Simulation summary

With rev-vdW-DF2 on r²SCAN+rVV10 geometries, we obtain for the reaction Si-C + H2 → Si-H + H-C of one molecule with one Si-C bond in a-SiOCN (11 at.% H, Si40O40N18C10H14 supercell) (at one 1.99 Å bond picked for a low transition state, with the attacked Si bonded to 2 O, 1 N and 1 C, and the leaving C to 4 Si at angles of 101°, 109° and 119° to the bond) (remark: barely checked against measurements; the glass is a bond-switching model; other bonds change too; probably about 0.2 eV too low, to judge by coupled cluster on molecules) a transition-state energy (relative to the free gas and the empty glass) of 2.11 eV and an activation barrier (from the molecule's lowest state beside the bond) of 2.25 eV.

With optB88-vdW//r²SCAN+rVV10, we obtain for the reaction N-H* + Ru(EtCp)2 → N-Ru(EtCp)* + EtCpH (Ru(EtCp)2 = bis(ethylcyclopentadienyl)ruthenium) at a full inhibitor layer of butylamine (bound by BuNH2 → C4H11N*; 1.7 per nm²) on a-Si3N4 with 4.3 NH2/nm² and 4.3 NH/nm² (surface cell area 1.16 nm²) (remark: not checked against measurements; an unconfirmed saddle; its edge-sharing tetrahedra may be unusually reactive; one patch of a glass that a learned potential made; the slab has a lower form) a transition-state energy (relative to the separated reactants) of 1.08 eV, an activation barrier (from the adsorbed state) of 2.45 eV and a shift of the transition-state energy by the inhibitor (inhibited less uninhibited surface, each at its best site) of -0.22 eV.

With r²SCAN on r²SCAN+rVV10 geometries, we obtain for the reaction Si-H + HBr → Si-Br + H2 of one molecule with one Si-H bond in hydrogenated amorphous silicon carbonitride (SiCN:H) with 39% H (modelled as Si36N22C28H54) (at one 1.49 Å bond picked as typical, with the attacked Si bonded to 2 H and 2 C, and the leaving H to 1 Si) (remark: barely checked against measurements; the glass is a bond-switching model; probably about 0.2 eV too low, to judge by coupled cluster on molecules) a transition-state energy (relative to the free gas and the empty glass) of 1.30 eV and an activation barrier (from the molecule's lowest state beside the bond) of 1.38 eV.

With optB88-vdW//r²SCAN+rVV10, we obtain for the reaction Ru(tmm)(CO)3 → Ru(tmm)(CO)2* + CO* (Ru(tmm)(CO)3 = tricarbonyl(trimethylenemethane)ruthenium) at a full inhibitor layer of C6H6 (bound by C6H6 → C6H6*; 2.5 per nm²), less one molecule per cell, on bare Ru(0001) surface (surface cell area 1.57 nm²) (remark: not checked against measurements) a transition-state energy (relative to the separated reactants) of -3.37 eV, an activation barrier (from the adsorbed state) of 0.07 eV, a shift of the transition-state energy by the inhibitor (inhibited less uninhibited surface, each at its best site) of -0.22 eV and a reaction energy (from the separated reactants to the adsorbed products) of -3.74 eV.

Calculations on the reaction Si-C + H2 → Si-H + H-C of one molecule with one Si-C bond in non-crystalline SiC hydrogenated to 42 at.% H (cell formula Si40C44H60) (at a representative 1.89 Å Si–C bond, with the attacked Si coordinated by 4 C, and the leaving C by 2 H and 2 Si at 105°, 107° and 115° to that bond) with PBE0-D3(BJ) on r²SCAN+rVV10 geometries (remark: barely checked against measurements; the glass is a bond-switching model; probably about 0.2 eV too low, to judge by coupled cluster on molecules; the highest of 2 saddles) yield a transition-state energy (relative to the free gas and the empty glass) of 2.93 eV and an activation barrier (from the molecule's lowest state beside the bond) of 3.01 eV.

With RPBE//r²SCAN+rVV10, we obtain for the reaction Ru(dmbd)(CO)3 → C9H9O3Ru* + H* (by C-H scission, on the surface's metal atoms; Ru(dmbd)(CO)3 = tricarbonyl(2,3-dimethylbutadiene)ruthenium) on Mo(110) with a (2×1) overlayer of 0.5 ML O in threefold hollow sites (surface cell area 1.12 nm²) (remark: r2SCAN+rVV10 missed its lab check on barriers) a transition-state energy (relative to the separated reactants) of 2.76 eV.

With rev-vdW-DF2//r²SCAN+rVV10, we obtain for the reaction [C11H19O2]* + Mo(CO)6 → [C11H19O2]Mo(CO)5* + CO at a full inhibitor layer of 2,2,6,6-tetramethyl-3,5-heptanedione (enol) (bound by Hthd + OH* → C11H19O2* + H2O; 1.4 per nm²) on a-SiO2 slab with 4.1 surface OH per nm² (surface cell area 1.45 nm²) (remark: not checked against measurements; an unconfirmed saddle; one patch of a glass that a learned potential made; the reference layer relaxed to a lower form; the slab has a lower form) a transition-state energy (relative to the separated reactants) of 1.59 eV and an activation barrier (from the adsorbed state) of 2.03 eV.

Calculations on the reaction Hf-O + H2 → Hf-H + H-O of one molecule with one Hf-O bond in amorphous HfSiO4 (at one 2.1 Å bond picked for a low transition state, with the attacked Hf bonded to 5 O, and the leaving O to 3 Hf at angles of 97° and 108° to the bond) with r²SCAN+rVV10 (remark: barely checked against measurements; a learned potential made the glass; probably about 0.2 eV too low, to judge by coupled cluster on molecules; the search is unsure in glasses with a metal; the attacked bond doesn't fully break) yield a transition-state energy (relative to the free gas and the empty glass) of 0.95 eV and an activation barrier (from the molecule's lowest state beside the bond) of 1.01 eV.

With HSE06-D3(BJ)//r²SCAN+rVV10, we obtain for the reaction O-[C3H9Si]* + HfCl4 → O-HfCl3* + [C3H9Si]Cl at a full inhibitor layer of (dimethylamino)trimethylsilane (bound by SiMe3(NMe2) + H* → SiC3H9* + C2H7N; 2.5 per nm²), less one molecule per cell, on amorphous Si2N2O surface terminated with 1.7 NH2, 3.4 OH and 3.4 NH groups per nm² (surface cell area 1.18 nm²) (remark: not checked against measurements; its edge-sharing tetrahedra may be unusually reactive; one patch of a glass that a learned potential made; the slab has a lower form) a transition-state energy (relative to the separated reactants) of 0.45 eV, an activation barrier (from the adsorbed state) of 1.70 eV, a reaction energy (from the separated reactants to the adsorbed products) of -0.90 eV and a reaction energy (from the separated reactants to the separated products) of -0.38 eV.

With rev-vdW-DF2//r²SCAN+rVV10, we obtain for the reaction HfI4 → HfI3* + I* at a full inhibitor layer of butanethiol (bound by BuSH → C4H9S* + ½ H2; 6.1 per nm²), less one molecule per cell, on bare Cu(111) surface (surface cell area 1.48 nm²) (remark: not checked against measurements; includes a rearrangement of the surface; the inhibitors move aside, over an unknown barrier; the top may be a constrained point on the way into the layer) a transition-state energy (relative to the separated reactants) of 0.71 eV and a shift of the transition-state energy by the inhibitor (inhibited less uninhibited surface, each at its best site) of 2.68 eV.

With r²SCAN+rVV10, we obtain for the reaction C4H9S* + H2 → BuSH + H* at a full inhibitor layer of butanethiol (bound by BuSH → C4H9S* + ½ H2; 5.6 per nm²) on bare TiN(100) slab (surface cell area 1.78 nm²) (remark: this method missed its lab check on layers' densities and losses; a higher saddle may lie on the way; an unconfirmed saddle) a transition-state energy (relative to the separated reactants) of 0.60 eV and a largest barrier from a minimum on the path itself of 0.20 eV.

With optB88-vdW//r²SCAN+rVV10, we obtain for the reaction [C4H9S]* + Hf(NMe2)4 → NMe2* + [C4H9S]Hf(NMe2)3 (Hf(NMe2)4 = tetrakis(dimethylamido)hafnium) at a full inhibitor layer of butanethiol (bound by BuSH + OH* → C4H9S* + H2O; 5.2 per nm²), less one molecule per cell, on a-InGaZnO4 slab with 6.9 surface OH per nm² (surface cell area 1.16 nm²) (remark: not checked against measurements; from a constrained structure, not a true saddle; one patch of a glass that a learned potential made; the slab has a lower form) a transition-state energy (relative to the separated reactants) of 0.74 eV and an activation barrier (from the adsorbed state) of 1.64 eV.

With HSE06-D3(BJ)//r²SCAN+rVV10 with a ωB97M-V cluster correction, we obtain for the etch step (*Si)3SiH + I(g) → (*Si)3Si• + HI(g) (I• taking H) on Si(111), with one H on each top Si atom (1.15 nm² cell) (remark: r2SCAN+rVV10 missed its lab check on barriers; semilocal DFT tends to lower or remove radicals' barriers; the saddle may be that of another motion; without the halogen atom's spin-orbit coupling) a transition-state energy (relative to the separated reactants) of 0.03 eV.

With optB88-vdW//r²SCAN+rVV10, we obtain for the reaction [C5H7O2]* + HfCp2Me2 → Me* + [C5H7O2]Hf(C5H5)2Me* (HfCp2Me2 = bis(cyclopentadienyl)dimethylhafnium) at a full inhibitor layer of acetylacetone (enol) (bound by Hacac + OH* → C5H7O2* + H2O; 3.3 per nm²) on a-HfO2 slab with 6.7 surface OH per nm² (surface cell area 1.19 nm²) (remark: not checked against measurements; a higher saddle may lie on the way; an unconfirmed saddle; one patch of a glass that a learned potential made) a transition-state energy (relative to the separated reactants) of 0.91 eV and an activation barrier (from the adsorbed state) of 1.75 eV.

With optB88-vdW//r²SCAN+rVV10, we obtain for the reaction Ru(tmm)(CO)3 → Ru(tmm)(CO)2* + CO (Ru(tmm)(CO)3 = tricarbonyl(trimethylenemethane)ruthenium) at a full inhibitor layer of aniline (bound by aniline + OH* → C6H6N* + H2O; 3.9 per nm²), less one molecule per cell, on amorphous Ta2O5 with 4.7 OH per nm² (1.27 nm² cell) (remark: not checked against measurements; one patch of a glass that a learned potential made; the slab has a lower form) a transition-state energy (relative to the separated reactants) of 1.08 eV, an activation barrier (from the adsorbed state) of 1.85 eV, a shift of the transition-state energy by the inhibitor (inhibited less uninhibited surface, each at its best site) of 0.53 eV, a reaction energy (from the separated reactants to the adsorbed products) of 0.74 eV and a reaction energy (from the separated reactants to the separated products) of 0.93 eV.

With r²SCAN on r²SCAN+rVV10 geometries, we obtain for the reaction Zr-O + H2 → Zr-H + H-O of one molecule with one Zr-O bond in a-ZrO2 (averaged over 3 representative bonds) (remark: barely checked against measurements; a learned potential made the glass; probably about 0.2 eV too low, to judge by coupled cluster on molecules; the search is unsure in glasses with a metal; at some sites the attacked bond doesn't fully break) a transition-state energy (relative to the free gas and the empty glass) of 2.37 eV.

Calculations on the reaction O-[C3H9Si]* + MoO2Cl2 → O-MoO2Cl* + [C3H9Si]Cl at a full inhibitor layer of chlorotrimethylsilane (bound by SiMe3Cl + H* → SiC3H9* + HCl; 2.7 per nm²), less one molecule per cell, on amorphous Al2O3 with 7.2 OH per nm² (1.11 nm² cell) with ωB97M-V//r²SCAN+rVV10 (remark: not checked against measurements; one patch of a glass that a learned potential made; the slab has a lower form) yield a transition-state energy (relative to the separated reactants) of 0.20 eV, an activation barrier (from the adsorbed state) of 1.38 eV, a reaction energy (from the separated reactants to the adsorbed products) of -0.69 eV and a reaction energy (from the separated reactants to the separated products) of -0.16 eV.

Calculations on the reaction Hf(OtBu)4 → C16H35HfO4* + H* (by C-H scission; Hf(OtBu)4 = tetrakis(tert-butoxo)hafnium) at a full inhibitor layer of acetic acid (bound by AcOH → C2H3O2* + ½ H2; 7.4 per nm²), less one molecule per cell, on bare W(110) surface (surface cell area 1.48 nm²) with optB88-vdW//r²SCAN+rVV10 (remark: not checked against measurements; a higher saddle may lie on the way) yield a transition-state energy (relative to the separated reactants) of 2.53 eV, an activation barrier (from the adsorbed state) of 3.43 eV and a shift of the transition-state energy by the inhibitor (inhibited less uninhibited surface, each at its best site) of 4.89 eV.

Calculations on the reaction Ti-O + H2 → Ti-H + H-O of one molecule with one Ti-O bond in a-TiO2 (representative scissile bond of 1.92 Å, attacked Ti center 6-fold coordinated by O, departing O 3-fold by Ti, angled 102° and 160° from that bond) with r²SCAN+rVV10 (remark: barely checked against measurements; a learned potential made the glass; probably about 0.2 eV too low, to judge by coupled cluster on molecules; the search is unsure in glasses with a metal; reducing the cations instead may be far more favourable; the attacked bond doesn't fully break) yield a transition-state energy (relative to the free gas and the empty glass) of 2.17 eV and an activation barrier (from the molecule's lowest state beside the bond) of 1.83 eV.

With r²SCAN+rVV10, we obtain for the reaction O-H* + HfCl4 → O-HfCl3* + HCl on disordered RuO2 layer on Ru(0001), with 3.8 OH per nm² (a model of ruthenium's native oxide) (surface cell area 1.57 nm²) (remark: this method missed its lab check on barriers; a structure isn't fully relaxed; one patch of a glass that a learned potential made) a transition-state energy (relative to the separated reactants) of -1.35 eV.

With ωB97M-V//r²SCAN+rVV10, we obtain for the reaction SiH2(g) + H* → SiH3* (insertion in a surface bond) at a surface C atom at a step's edge on hydrogen-covered (0001) face of 4H-SiC with bilayer-high surface steps (2.62 nm² supercell) (remark: not checked against measurements; a barrierless path may exist; a structure isn't fully relaxed) a transition-state energy (relative to the separated reactants) of 0.71 eV.

Calculations on the reaction MoO2Cl2 → MoO2Cl* + Cl* at a full inhibitor layer of acetylacetone (enol) (bound by Hacac → C5H7O2* + ½ H2; 2.7 per nm²) on bare Co(0001) surface (surface cell area 1.47 nm²) with optB88-vdW//r²SCAN+rVV10 (remark: not checked against measurements; the top may be a constrained point on the way into the layer) yield a transition-state energy (relative to the separated reactants) of -0.14 eV.

With r²SCAN+rVV10, we obtain for the reaction Si-H + H2O → Si-OH + H2 of one molecule with one Si-H bond in Si-rich hydrogenated amorphous silicon nitride (a-SiN:H, 13 at.% H, Si52N56H16 supercell) (averaged over 3 representative bonds) (remark: barely checked against measurements; the glass is a bond-switching model; probably about 0.2 eV too low, to judge by coupled cluster on molecules) a transition-state energy (relative to the free gas and the empty glass) of 1.36 eV and an activation barrier (from the molecule's lowest state beside the bond) of 1.85 eV.

Calculations on the reaction Ru(dmbd)(CO)3 → Ru(dmbd)(CO)2* + CO (Ru(dmbd)(CO)3 = tricarbonyl(2,3-dimethylbutadiene)ruthenium) on amorphous MoO3 with 4.1 OH per nm² (a model of molybdenum's native oxide) (1.46 nm² cell) with r²SCAN+rVV10 (remark: this method missed its lab check on barriers; an approximate top, which may be no true saddle; its electronic state is in doubt; one patch of a glass that a learned potential made) yield a transition-state energy (relative to the separated reactants) of 0.02 eV.